DFT results

When an O atom (bonded to 4 Zn at 1.93 to 2.08 Å) in a-Ga-Zn-O (cation ratio Ga:Zn = 1:5) (pristine structure from quench run 6) is calculated with HSE06 on r²SCAN geometries (remark: such values missed their lab check; a learned potential made the glass), the nuclear quadrupole coupling constant C_Q of ¹⁷O is -1.96 MHz. We ran LAK on r²SCAN geometries on an O atom (bonded to 1 In and 2 Ga; to 1 In and 3 Ga without the defect; 2.59 Å from the defect) at an O vacancy (charge +2; the missing O was bonded to 1 In and 3 Ga; nearest metals In at 2.0 Å, Ga at 2.3 Å, Ga at 2.3 Å, Ga at 2.6 Å and Ga at 3.4 Å) in a-InGaZnO (In:Ga:Zn = 1:2:1) (remark: such values missed their lab check; a learned potential made the glass; includes a lasting rearrangement of the glass; the sign means little, as η is near 1) and found that its nuclear quadrupole coupling constant C_Q of ¹⁷O is -3.73 MHz. When an O atom (bonded to 3 In and 1 Zn at 2.01 to 2.36 Å) in a-InGaZnO (In:Ga:Zn = 5:1:6) (pristine structure from quench run 7) is calculated with HSE06 on r²SCAN geometries (remark: such values missed their lab check; a learned potential made the glass), the nuclear quadrupole coupling constant C_Q of ¹⁷O is -1.72 MHz. We ran r2SCAN on an O atom (bonded to 1 In and 3 Zn at 1.88 to 2.15 Å) in a-In-Zn-O (cation ratio In:Zn = 1:5) (pristine structure from quench run 4) (remark: such values missed their lab check; a learned potential made the glass; the sign means little, as η is near 1) and found that its nuclear quadrupole coupling constant C_Q of ¹⁷O is -1.96 MHz and its EFG asymmetry parameter η is 0.99. We ran r2SCAN on an O atom (bonded to 3 In and 1 Ga; 2.73 Å from the defect) at an O vacancy (charge +2; the missing O was bonded to 4 In; nearest metals In at 2.0 Å, In at 2.3 Å, In at 2.5 Å, In at 2.6 Å and In at 3.1 Å) in amorphous In-Ga-Zn oxide (In:Ga:Zn = 4:1:1) (remark: such values missed their lab check; a learned potential made the glass; includes a lasting rearrangement of the glass) and found that its nuclear quadrupole coupling constant C_Q of ¹⁷O is 3.84 MHz and its EFG asymmetry parameter η is 0.64. When an O atom (bonded to 4 In; 3.85 Å from the defect) at interstitial H (charge +1; as a hydroxyl; nearest metals Ga at 2.4 Å, In at 2.6 Å, Ga at 2.8 Å, Ga at 2.9 Å and In at 3.0 Å) in a-In-Ga-O (cation ratio In:Ga = 2:1) is calculated with LAK on r²SCAN geometries (remark: such values missed their lab check; a learned potential made the glass; the sign means little, as η is near 1), the nuclear quadrupole coupling constant C_Q of ¹⁷O is 1.57 MHz. We ran HSE06 on r²SCAN geometries on an O atom (bonded to 1 In and 2 Ga; 2.67 Å from the defect) at an O vacancy (charge 0; the missing O was bonded to 3 Ga; nearest metals Ga at 1.9 Å, Ga at 2.2 Å, Ga at 2.4 Å, Ga at 2.6 Å and Ga at 3.9 Å) in a-In-Ga-O (cation ratio In:Ga = 1:5) (remark: such values missed their lab check; a learned potential made the glass) and found that its nuclear quadrupole coupling constant C_Q of ¹⁷O is 2.03 MHz. When an O atom (bonded to 2 Ga and 1 Zn; 3.06 Å from the defect) at an O vacancy (charge 0; the missing O was bonded to 2 Ga and 1 Zn; nearest metals Ga at 1.5 Å, Ga at 1.6 Å, Zn at 3.3 Å, Ga at 3.3 Å and Ga at 3.5 Å) in a-Ga-Zn-O (cation ratio Ga:Zn = 2:1) is calculated with r2SCAN (remark: such values missed their lab check; a learned potential made the glass), the nuclear quadrupole coupling constant C_Q of ¹⁷O is 3.58 MHz and the EFG asymmetry parameter η is 0.55. When an O atom (bonded to 2 Ga and 1 Zn; 3.45 Å from the defect) at an O vacancy (charge +2; the missing O was bonded to 1 Ga and 3 Zn; nearest metals Zn at 2.3 Å, Zn at 2.4 Å, Zn at 2.7 Å, Ga at 3.0 Å and Ga at 3.5 Å) in amorphous Ga-Zn oxide (Ga:Zn = 1:2) is calculated with r2SCAN (remark: such values missed their lab check; a learned potential made the glass), the nuclear quadrupole coupling constant C_Q of ¹⁷O is 5.64 MHz and the EFG asymmetry parameter η is 0.39. When an O atom (bonded to 1 Ga and 2 Zn; 2.80 Å from the defect) at interstitial H (charge -1; as H on metal; nearest metals Zn at 1.7 Å, Zn at 1.8 Å, Zn at 1.9 Å, Zn at 2.4 Å and Ga at 3.1 Å) in amorphous In-Ga-Zn oxide (In:Ga:Zn = 1:3:6) is calculated with LAK on r²SCAN geometries (remark: such values missed their lab check; a learned potential made the glass; usually not the lowest form at this charge; includes a lasting rearrangement of the glass), the nuclear quadrupole coupling constant C_Q of ¹⁷O is 4.72 MHz. We ran HSE06 on r²SCAN geometries on an O atom (bonded to 2 In and 1 Zn; 3.80 Å from the defect) at an O vacancy (charge 0; the missing O was bonded to 3 In and 1 Zn; nearest metals In at 1.8 Å, In at 2.1 Å, Zn at 2.4 Å, In at 2.4 Å and Ga at 2.9 Å) in a-InGaZnO (In:Ga:Zn = 3:1:1) (remark: such values missed their lab check; a learned potential made the glass) and found that its nuclear quadrupole coupling constant C_Q of ¹⁷O is 5.54 MHz. When an O atom (bonded to 2 In, 1 Ga and 1 Zn at 1.92 to 2.20 Å) in a-InGaZnO (In:Ga:Zn = 5:1:3) (pristine structure from quench run 6) is calculated with HSE06 on r²SCAN geometries (remark: such values missed their lab check; a learned potential made the glass), the nuclear quadrupole coupling constant C_Q of ¹⁷O is -1.75 MHz. We ran r2SCAN on an O atom (bonded to 4 In; 3.93 Å from the defect) at interstitial H (charge +1; as a hydroxyl; nearest metals In at 2.4 Å, In at 2.6 Å, In at 2.6 Å, In at 2.8 Å and In at 2.9 Å) in amorphous In-Ga oxide (In:Ga = 3:1) (remark: such values missed their lab check; a learned potential made the glass) and found that its nuclear quadrupole coupling constant C_Q of ¹⁷O is -2.74 MHz and its EFG asymmetry parameter η is 0.30. When an O atom (bonded to 4 Zn; 3.23 Å from the defect) at an O vacancy (charge +2; the missing O was bonded to 4 Zn; nearest metals Zn at 2.0 Å, Zn at 2.1 Å, Zn at 2.3 Å, Zn at 2.5 Å and Zn at 3.5 Å) in a-In-Zn-O (cation ratio In:Zn = 1:2) is calculated with r2SCAN (remark: such values missed their lab check; a learned potential made the glass; includes a lasting rearrangement of the glass), the nuclear quadrupole coupling constant C_Q of ¹⁷O is -1.68 MHz and the EFG asymmetry parameter η is 0.37. We ran HSE06 on r²SCAN geometries on an O atom (bonded to 1 In and 2 Ga at 1.89 to 2.11 Å) (the higher in coupling of 2 such) in a-In-Ga-O (cation ratio In:Ga = 1:2) (pristine structure from quench run 5) (remark: such values missed their lab check; a learned potential made the glass) and found that its nuclear quadrupole coupling constant C_Q of ¹⁷O is 4.80 MHz. When an O atom (bonded to 3 In at 2.04 to 2.10 Å) in a-In-Ga-O (cation ratio In:Ga = 1:1) (pristine structure from quench run 6) is calculated with HSE06 on r²SCAN geometries (remark: such values missed their lab check; a learned potential made the glass), the nuclear quadrupole coupling constant C_Q of ¹⁷O is 5.37 MHz. When an O atom (bonded to 1 In and 2 Ga; 2.45 Å from the defect) at an O vacancy with one H 3.9 Å away (charge -1; as H on metal; the missing O was bonded to 1 In, 2 Ga and 1 Zn; the metals nearest to the vacant site are Zn at 1.5 Å, Ga at 1.8 Å, Ga at 2.1 Å, Zn at 2.6 Å and In at 3.6 Å) in amorphous In-Ga-Zn oxide (In:Ga:Zn = 2:3:1) is calculated with r2SCAN (remark: such values missed their lab check; a learned potential made the glass; metals trap two of the electrons, and in HSE06 such forms are almost never as stable as charge +1), the nuclear quadrupole coupling constant C_Q of ¹⁷O is 6.40 MHz and the EFG asymmetry parameter η is 0.40. When an O atom (bonded to 3 In and 1 Zn; 3.96 Å from the defect) at interstitial H (charge -1; as a hydroxyl; nearest metals Ga at 2.3 Å, Zn at 2.6 Å, In at 2.7 Å, Ga at 2.7 Å and Ga at 3.0 Å) in a-InGaZnO (In:Ga:Zn = 3:2:1) is calculated with LAK on r²SCAN geometries (remark: such values missed their lab check; a learned potential made the glass; it may ionize in a larger cell; metals trap two of the electrons, and in HSE06 such forms are almost never as stable as charge +1; the sign means little, as η is near 1), the nuclear quadrupole coupling constant C_Q of ¹⁷O is 2.35 MHz. We ran LAK on r²SCAN geometries on an O atom (bonded to 2 In and 1 Zn; to 3 In and 1 Zn without the defect; 2.62 Å from the defect) at interstitial H (charge -1; as a hydroxyl; nearest metals In at 2.4 Å, In at 2.6 Å, Zn at 2.7 Å, Zn at 2.7 Å and In at 2.8 Å) in a-In-Zn-O (cation ratio In:Zn = 2:1) (remark: such values missed their lab check; a learned potential made the glass; it may ionize in a larger cell; metals trap two of the electrons, and in HSE06 such forms are almost never as stable as charge +1) and found that its nuclear quadrupole coupling constant C_Q of ¹⁷O is 4.06 MHz. When an O atom (bonded to 1 Ga and 2 Zn; 1.65 Å from the defect) at interstitial H (charge +1; as a hydroxyl; nearest metals Zn at 2.6 Å, In at 2.6 Å, Ga at 2.6 Å, In at 2.7 Å and Zn at 2.8 Å) in amorphous InGaZnO4 is calculated with LAK on r²SCAN geometries (remark: such values missed their lab check; a learned potential made the glass; includes a lasting rearrangement of the glass), the nuclear quadrupole coupling constant C_Q of ¹⁷O is -3.12 MHz. We ran r2SCAN on an O atom (bonded to 2 In and 2 Zn; 2.64 Å from the defect) at interstitial H (charge -1; as H on metal; nearest metals Zn at 1.7 Å, In at 1.9 Å, Zn at 2.2 Å, In at 2.5 Å and Zn at 2.9 Å) in a-In-Zn-O (cation ratio In:Zn = 1:3) (remark: such values missed their lab check; a learned potential made the glass; usually not the lowest form at this charge) and found that its nuclear quadrupole coupling constant C_Q of ¹⁷O is -2.43 MHz and its EFG asymmetry parameter η is 0.76. When an O atom (bonded to 3 Ga; 2.77 Å from the defect) at an O vacancy holding one H (charge +1; as H on metal; the missing O was bonded to 3 Ga; nearest metals Ga at 2.0 Å, Ga at 2.0 Å, Ga at 2.2 Å, Ga at 3.1 Å and Ga at 3.3 Å) in non-crystalline Ga2O3 is calculated with HSE06 on r²SCAN geometries (remark: such values missed their lab check; a learned potential made the glass), the nuclear quadrupole coupling constant C_Q of ¹⁷O is 5.85 MHz. We ran HSE06 on r²SCAN geometries on an O atom (bonded to 2 Ga and 1 Zn; 3.20 Å from the defect) at an O vacancy (charge 0; the missing O was bonded to 1 Ga and 3 Zn; nearest metals Zn at 1.6 Å, Zn at 1.6 Å, Zn at 1.9 Å, Ga at 2.2 Å and Ga at 3.2 Å) in amorphous Ga-Zn oxide (Ga:Zn = 1:1) (remark: such values missed their lab check; a learned potential made the glass) and found that its nuclear quadrupole coupling constant C_Q of ¹⁷O is 5.72 MHz. We ran r2SCAN on an O atom (bonded to 3 In; 3.14 Å from the defect) at an O vacancy with one H 3.4 Å away (charge -1; as H on metal; the missing O was bonded to 3 In and 1 Zn; the metals nearest to the vacant site are Ga at 1.6 Å, In at 1.7 Å, In at 2.4 Å, Zn at 3.0 Å and In at 3.6 Å) in a-InGaZnO (In:Ga:Zn = 2:1:1) (remark: such values missed their lab check; a learned potential made the glass; metals trap two of the electrons, and in HSE06 such forms are almost never as stable as charge +1) and found that its nuclear quadrupole coupling constant C_Q of ¹⁷O is 3.99 MHz and its EFG asymmetry parameter η is 0.53.